Within RPBE, Ru diffusion along the Σ5 (001) twist grain boundary in fcc Rh (remark: the same calculation in r2SCAN missed its lab check) is found to have a vacancy-mediated migration barrier of substitutional Ru on Rh sites along [310], as an Ru–vacancy pair of 0.88 eV and a vacancy-mediated migration barrier of substitutional Ru on Rh sites along [-130], as an Ru–vacancy pair of 0.67 eV.